Within rVV10, YLuGa2Te6 (Cm, no. 8) is found to have a volume of 34.4 Å³ per atom.
Within r2SCAN+SOC, Ba2Ra4As3I3 (P-1, no. 2) (remark: doubtful: it includes the strain energy of another functional's geometry) is found to have a formation energy of -1.73 eV per atom.